{"compound": "MgMnSn", "space_group": "P4/nmm", "method": "PBEsol", "volume [Å³ per atom]": 18.8}
{"compound": "NaGeAs", "space_group": "P3m1", "method": "PBEsol", "volume [Å³ per atom]": 23.4}
{"compound": "NaCdIrH6", "space_group": "F-43m", "method": "PBEsol", "volume [Å³ per atom]": 9.1}
{"compound": "SrNbNO2", "space_group": "Ima2", "method": "r2SCAN", "volume [Å³ per atom]": 13.2}